Simulation summary

PBE+U gives KFe2F5 (C2/c, No. 15) an a of 9.072 Å, a b-axis length of 10.87 Å, a c-axis lattice parameter of 6.354 Å and an angle between the a and c axes of the conventional cell of 125.7 degrees.
DFT (PBEsol) gives MgZn3S4 (Pmn21, No. 31) an a of 3.831 Å, a b-axis length of 13.38 Å, a c-axis lattice parameter of 6.248 Å, a density ρ of 3.617 g/cc and a mean nearest-neighbour distance of 2.334 Å.